Computed values

## Th$_2$Zn$_4$Sb$_3$N$_2$ in I4/mmm
r2SCAN meta-GGA results
density: 7.90 g/cm³
cohesive energy: 3.97 eV/atom
states at Fermi level: 0.198 per eV per atom

## Ca$_{26}$HgS$_{27}$ in Fm$\bar{3}$m
r2SCAN meta-GGA results
density: 2.81 g/cm³
cohesive energy: 4.85 eV/atom